Simulation summary

crystal  case  functional  remark  thermochemical threshold at 0 K [eV]
gas-phase dissociative electron attachment e⁻ + SiF3(dmp) → SiF2(dmp) + F⁻  dmp: 3-dimethylaminopropyl  PBE0-D3(BJ)//ωB97X-D3(BJ)  not checked against measurements  3.35